Computed values

## HfVRe in Imma, orthorhombic
PBEsol results
density of states within about 0.4 eV of the Fermi level: 0.590 states/eV per atom